DFT results

With r²SCAN, we obtain for Mn substituting for Cu at the coincidence interface of Al-terminated θ-CuAl2(001) with Ti(0001) (1 solute per 1.08 nm², 3:15 surface unit cell match, twist angle 15°, Ti strain 0.1% and -3.6%) (remark: not checked against measurements; an idealized interface, with no sites tried inside the Ti; the partner has distorted; the host has moments that may be an artifact; the interface was relaxed in a higher electronic state; the conductor would break within itself first; the fracture surfaces are metastable) an E_seg^FS, substitutional solute from bulk CuAl2 to the CuAl2 fracture surface (negative = bound) of -0.16 eV.